In the lab, Ni4FeY (P6/mmm) shows a saturation moment per atom of 0.597 μB. At the DFT (r2SCAN) level, Ni₄FeY in #65 shows a magnetization of 0.62 T and a spin polarization at E_F of -40 %. According to r2SCAN+U, GdCrIrO6 in P-31c has a magnetization of 0.74 T. At the DFT (r2SCAN) level, ZnCo₈Y₃ in #160 shows a magnetization of 0.67 T and a spin polarization at E_F of -53 %. At the DFT (r2SCAN) level, Pd2Pt3Ag in P4/mmm shows a magnetization of 0.17 T and a spin polarization at E_F of -22 %. According to DFT (r2SCAN), Fe3IrP8 in P2/m has a magnetization of 0.068 T and a spin polarization at E_F of 52 %. At the DFT (r2SCAN) level, RbYb(SO4)2 in P2/c shows a magnetization of 0.068 T. At the r2SCAN+rVV10 level, V₂CuTe₄ in #227 shows a magnetization of 0.24 T and a spin polarization at E_F of 53 %. At the r2SCAN+rVV10 level, Ba₆PSe₄ in #63 shows a magnetization of 0.027 T and a spin polarization at E_F of 39 %. At the r2SCAN+rVV10 level, dicesium hexachloroiridate in #225 shows a magnetization of 0.045 T. According to DFT (r2SCAN), FeCoS₄ in #14 has a magnetization of 0.14 T and a spin polarization at E_F of 100 %. According to DFT (r2SCAN), Co2AuZn3 in Cmmm has a magnetization of 0.44 T and a spin polarization at E_F of 25 %. At the r2SCAN+rVV10 level, C₁₄H₁₀CuN₆O₄ in #9 shows a magnetization of 0.031 T. At the r2SCAN+rVV10 level, Pu₃ScNa₄Se₈ in #166 shows a magnetization of 0.43 T. According to r2SCAN+U+rVV10, Fe₂CaRbCl₈ in #12 has a magnetization of 0.30 T and a spin polarization at E_F of -100 %. At the DFT (r2SCAN) level, Y5Si2Te in I4/mcm shows a magnetization of 0.16 T and a spin polarization at E_F of 49 %. At the DFT (r2SCAN) level, AlZnCa₄ in #123 shows a magnetization of 0.026 T and a spin polarization at E_F of -6 %. At the r2SCAN+rVV10 level, K3PaBr6 in P21/c shows a magnetization of 0.065 T. According to r2SCAN+U, AgZnCrF6 in P-31c has a magnetization of 0.28 T. According to DFT (r2SCAN), Cu2MnGaSe4 in I-42m has a magnetization of 0.26 T and a spin polarization at E_F of 100 %. According to DFT (r2SCAN), CuInCr4Se8 in F-43m has a magnetization of 0.46 T. According to DFT (r2SCAN), Ag₂EuBa in #31 has a magnetization of 0.67 T and a spin polarization at E_F of 15 %. According to r2SCAN+rVV10, Ba8IrO2 in C2/m has a magnetization of 0.016 T and a spin polarization at E_F of 6 %. At the DFT (r2SCAN) level, AlIrNiSc in #216 shows a magnetization of 0.050 T and a spin polarization at E_F of -26 %. According to DFT (r2SCAN), PaSc₂CaS₆ in #146 has a magnetization of 0.049 T. According to DFT (r2SCAN), PdMn₂S₄ in #227 has a magnetization of 0.57 T and a spin polarization at E_F of 77 %. According to DFT (r2SCAN), Cs3K2HgF9 in P-3m1 has a magnetization of 0.072 T. At the DFT (r2SCAN) level, Rh₉Cr₂W in #160 shows a magnetization of 0.032 T and a spin polarization at E_F of 6 %. According to DFT (r2SCAN), Pt₉Ni₂Co in #123 has a magnetization of 0.44 T and a spin polarization at E_F of -28 %. At the r2SCAN+U level, NbUPbO₆ in #163 shows a magnetization of 0.083 T. According to DFT (r2SCAN), MnPd2Ag in P4/mmm has a magnetization of 0.87 T and a spin polarization at E_F of -2 %. According to DFT (r2SCAN), Ni₁₅Fe₄Hf in #123 has a magnetization of 1.12 T and a spin polarization at E_F of -58 %. According to r2SCAN+rVV10, GdK₃Cl₆ in #148 has a magnetization of 0.25 T.